Calculations on a (110)-oriented CrRh4 surface (I4/m) (thickness t = 4.2 Å) with BLYP yield a net spin moment of 0.3 μB/atom.
With MACE-MPA-0+D3(BJ) (machine-learned potential), we obtain for Te3SeO8 (Pm) (remark: doubtful: it relaxed to a cell whose proportions differ from the given one's by over 8%) a ΔH_f of -1.1 eV per atom.